At the DFT (LDA) level, Ga5PSb4 (space group I-4) shows an electron band mass of 0.03 m0.
According to DFT-PBEsol, SrMgC2O6 (space group R-3, #148) has an electron band mass of 1.37 m0.
At the DFT-PBEsol level, ordered Sn0.5Si0.5HfO4 (space group Immm, #71) shows an electron band mass of 0.39 m0.
According to DFT-PBEsol, Mg2SnGe2O8 (space group C2/m, #12) has an electron band mass of 0.31 m0.